Simulation summary

| formula | symmetry | case | method | result |
|---|---|---|---|---|
| β-Si3N4 | P63/m, no. 176 | silicon–vacancy complex (Si(N)–V(N)), N sites: CN = 3 to Si, d_avg = 1.73 Å, and CN = 3 to Si, d_avg = 1.74 Å, M = 1 μB (q = +1), 0 μB (q = 0), metastable at q = 0 | DD-r2SCAN | transition level above valence band (+1/0) 2.65 eV; transition level below conduction band (+1/0) 4.31 eV |
| α-Al2O3 | R-3c | interstitial Co, net spin 0 μB at charge +3 and 1 μB at charge +2, in a metastable form at charge +2 | HSE06 | transition level above valence band (+3/+2) 2.21 eV; transition level below conduction band (+3/+2) 5.91 eV |